{"formula": "PF* → F* + P* on Si-terminated tetragonal MoSi₂(112)", "xc": "rev-vdW-DF2", "F–P distance in the transition state, breaking bond [Å]": 1.78, "magnitude of the imaginary frequency at the transition state in the rigid-slab approximation [1/cm]": 123, "net charge on the adsorbate at the saddle point (Bader partitioning) [e]": -0.94, "ZPVE correction to the forward barrier height [eV]": -0.03}
{"formula": "elementary step *PF → *F + *P on the Al/Ni-terminated (110) surface of NiAl", "xc": "rev-vdW-DF2", "remark": "the saddle is mainly another motion than the bond's breaking", "F–P distance in the transition state, breaking bond [Å]": 1.69, "magnitude of the imaginary frequency at the transition state in the rigid-slab approximation [1/cm]": 73, "net charge on the adsorbate at the saddle point (Bader partitioning) [e]": -0.59, "ZPVE correction to the forward barrier height [eV]": -0.03}